At the r2SCAN on HSE06 geometries level, Mn on Ga's site next to interstitial Li in wurtzite GaN (P63mc) (charge +1, spin 2, about C1 symmetry, nucleus: Ga with 4 N at 1.88 to 2.00 Å and 1 Li at 2.33 Å, 3.39 Å from the atom with the most spin) shows an e²qQ/h for ⁶⁹Ga of -24.6 MHz and a N↑ − N↓ in the atom's Voronoi cell of 0.015 electrons.